Calculated properties

formula	space group	functional	imaginary part of the interband dielectric function at 3 eV	imaginary part of the interband dielectric function at 5 eV
AlZn5Sc2	#38	DFT-r2SCAN	12	10